First-principles data

Compound & Symmetry & Functional & Calculated maximum bandgap in the neighbourhood of the Fermi energy [eV] & Calculated electronic gap between occupied and empty levels [eV] \\
\hline
Ca$_2$NiTe$_4$O$_{10}$Cl$_2$ & P$\bar{1}$ & r2SCAN+rVV10 & 2.626 & 2.626 \\